DFT results

DFT-PBEsol predicts that orthorhombic ordered TiGe₀.₅Si₁.₅ (Pmma) has an incompressibility of 136 GPa.
DFT (r2SCAN) predicts that rhombohedral CaPb₂MgO₆ (R3) has an incompressibility of 123 GPa.